First-principles data

Within r2SCAN, the (10-11) surface of AgCd3 [P-6m2] is found to have a surface energy per unit area of 0.64 J m⁻².
The (011̄2) surface of Ga₃Si₂As₃ [R3m] was studied in r2SCAN (remark: may be polar), where its surface energy per unit area equals 0.90 J m⁻².
The (0001) surface of Rb₃NaCuSiAs₃ [P6̄] was studied in r2SCAN+rVV10, where its surface energy per unit area equals 0.49 J m⁻².
Within r2SCAN+rVV10, the (001) surface of chalcopyrite-ordered In₀.₅Ga₀.₅As is found to have a surface energy per unit area of 0.96 J m⁻².
The (311) surface of CsTlBr₃ [Fm3̄m] was studied in r2SCAN+rVV10, where its surface energy per unit area equals 0.22 J m⁻².
Within PBEsol, the (100) surface of ZnCoS₂ [P4̄m2] (remark: may be polar) is found to have a surface energy per unit area of 0.66 J m⁻².
The (112̄0) surface of Sc₂SiBSe [P6̄m2] was studied in r2SCAN, where its surface energy per unit area equals 1.34 J m⁻².
Within r2SCAN+rVV10, the (311̄) surface of Ag₂Te₁₇ [C2] is found to have a surface energy per unit area of 0.29 J m⁻².
Within r2SCAN+rVV10, the (101̄1) surface of NbTeI [R3m] (remark: may be polar) is found to have a surface energy per unit area of 0.44 J m⁻².
Within r2SCAN, the (211) surface of Pd16Se7 [I-43m] (remark: perhaps lowered by a distortion) is found to have a surface energy per unit area of 0.89 J m⁻².
Within r2SCAN, the (311) surface of CuNi₂O₄ [Fd3̄m] is found to have a surface energy per unit area of 1.25 J m⁻².
Within r2SCAN, the (001) surface of TaPt₃ [Pmmn] is found to have a surface energy per unit area of 1.95 J m⁻².
The (110) surface of AgAlSi2As2P2 [P-4] was studied in r2SCAN (remark: may be polar), where its surface energy per unit area equals 0.78 J m⁻².
The (310) surface of V2Mn5Co2Al3 [Immm] was studied in r2SCAN, where its surface energy per unit area equals 2.16 J m⁻².
The (001) surface of CuSbTeSe [Pnma] was studied in r2SCAN+rVV10, where its surface energy per unit area equals 0.24 J m⁻².
The (110) surface of Ag₃PS₄ [Pmn2₁] was studied in r2SCAN+rVV10 (remark: perhaps lowered by a distortion), where its surface energy per unit area equals 0.34 J m⁻².
Within r2SCAN, the (11-22) surface of AlB2-type ScB2 [P6/mmm] is found to have a surface energy per unit area of 2.72 J m⁻².
Within r2SCAN+U, the (11̄0) surface of FeVO₄ [P1̄] is found to have a surface energy per unit area of 0.82 J m⁻².
The (101) surface of Mg₂RhIrIn₂ [P4₂/nnm] was studied in LDA, where its surface energy per unit area equals 1.36 J m⁻².
Within r2SCAN+rVV10, the (201) surface of BiSbTe3 [C2/m] is found to have a surface energy per unit area of 0.24 J m⁻².
The (100) surface of Rb₂CdGe [Cmcm] was studied in r2SCAN, where its surface energy per unit area equals 0.24 J m⁻².
The (100) surface of SbAsTe3 [C2/m] was studied in r2SCAN+rVV10, where its surface energy per unit area equals 0.21 J m⁻².
Within r2SCAN+rVV10, the (101̄0) surface of LiSrP [P6₃/mmc] is found to have a surface energy per unit area of 0.94 J m⁻².
Within r2SCAN, the (101̄2) surface of PaB₁₂ [P6₃/mmc] is found to have a surface energy per unit area of 2.50 J m⁻².